First-principles data

Within GGA-PBEsol, Nb4VGe3 in I4/mcm is found to have a lowest Γ-point phonon frequency excluding acoustic modes (imaginary reported as negative) of 90.12 cm^-1.
Within SevenNet-0 (machine-learned potential), a neutral Sr vacancy (site 2 of 2) in Cu4Sr3As4 in P-3m1 (33-atom cell, from the pure elements) is found to have an energy of formation of 3.4 eV.
Within r²SCAN+rVV10, the (101) surface of Zr4NiBi2 in I4/mcm (11.5 Å film) is found to have a vacuum work function of 3.5 eV.
WSiO4 in I41md was studied in WC (remark: doubtful: it includes the strain energy of another functional's geometry), where its E_mix (ref. SiO2 and WO2, both P42/mnm) equals 184.7 meV per atom.
Within r²SCAN+rVV10, RuNiAl2 in P4/mmm is found to have an electronic density of states near the Fermi level (within about 0.4 eV) of 0.246 states/eV per atom.
the SnMgNa2Se4(100) surface in I-4 (10.3 Å film) was studied in HISS (remark: doubtful: it includes the strain energy of another functional's geometry), where its surface energy per unit area equals 0.3 J/m^2.
Within optB88-vdW, Si-site As in Ta4SiSe8 in F-43m (1 in 4) is found to have an electronic density of states near the Fermi level (within about 0.4 eV) of 0.545 states/eV per atom.
Within LDA, a thin (100)-oriented layer of Al2GaV5 (about 9 Å thick ({110} on the underlying tetragonal axes), with Zn for the outermost Al) is found to have an electronic density of states near the Fermi level (within about 0.2 eV) of 0.887 states/eV per atom.
Within r²SCAN, the AuURbTe3(110) surface in Cmcm (8.3 Å film) is found to have a largest local spin magnetic moment μ_spin of 2.260 Bohr magnetons.
Experimentally, undoped TiO2 (phase not stated) has a band gap of 3.05 eV (at T above 800 K). Ti-site Lu in ramsdellite TiO2 (1 in 8) was studied in DSH, where its computed width of the largest electronic gap close to EF equals 3.882 eV, its computed HOMO-LUMO gap equals 3.882 eV, its total magnetic moment per cell equals 1 Bohr magnetons and its largest local spin magnetic moment μ_spin equals 0.753 Bohr magnetons.
Within WC, Ge-site Cd in Co7Hf4Ge6 in Im-3m (8.33% Cd) is found to have an electronic density of states near the Fermi level (within about 0.4 eV) of 0.461 states/eV per atom.
Within r²SCAN, the NiK2F6(111) surface in Fm-3m (14.0 Å film) is found to have an electron affinity χ of 5.6 eV.
The (10-10) surface of Mg3Pt2PdGa3 in P-62m (18.1 Å film) was studied in HSE (remark: doubtful), where its electronic density of states near the Fermi level (within about 0.2 eV) equals 0.283 states/eV per atom.
A neutral Zn-on-Sc antisite defect (4-fold site) in ZnSc2O4 in R3m (28-atom cell) was studied in r²SCAN, where its total magnetic moment per cell equals 1 Bohr magnetons and its largest local spin magnetic moment μ_spin equals 0.125 Bohr magnetons.
Al5P2As3 in Imm2 was studied in r²SCAN+D3(BJ) (remark: doubtful), where its effective mass of electrons equals 0.32 m_0.
A thin (001)-oriented layer of Al12Cr (about 8 Å thick, with Ga for the outermost Al) was studied in r²SCAN (remark: doubtful), where its magnetic moment per atom equals 0.1 μ_B/atom.
Within GGA-PBEsol, the NbTi2(001) surface in I4/mmm (17.5 Å film) is found to have an electronic density of states near the Fermi level (within about 0.2 eV) of 1.700 states/eV per atom.
A neutral Sc-on-Pd antisite defect in PdPt2RhSc4 in R-3m (32-atom cell) was studied in HSEsol, where its electronic density of states near the Fermi level (within about 0.4 eV) equals 0.548 states/eV per atom.
A neutral Al vacancy (site 1 of 3) in Al2CuTi3 in P2/m (24-atom cell, from the pure elements) was studied in r²SCAN+D3(BJ)-ATM, where its energy of formation equals 3.1 eV.
the Sn2AlNb5(101) surface in I4/mcm (9.2 Å film) was studied in r²SCAN, where its computed Eg equals 0.0 eV.
A neutral N vacancy (next to 2 Cr, 1 Hf and 3 Zr) in HfZr2Cr2N5 in C2/m (30-atom cell, from the pure elements) was studied in HSE (remark: doubtful: it includes the strain energy of another functional's geometry), where its energy of formation equals 2.9 eV.
Within GW (G0W0@r²SCAN), the (100) surface of CdHg2S3 in I-4m2 (6.2 Å film) is found to have a computed direct gap Eg,dir of 2.575 eV.
Within MS1, a neutral Al-on-Ag antisite defect (site 3 of 4) in Al3Ag8 in C2/m (33-atom cell, Al-rich) (remark: doubtful: it includes the strain energy of another functional's geometry) is found to have an energy of formation of -0.2 eV.
AlIn2As3 in C2 was studied in LDA (remark: doubtful: it includes the strain energy of another functional's geometry), where its E_f equals -0.3 eV/atom.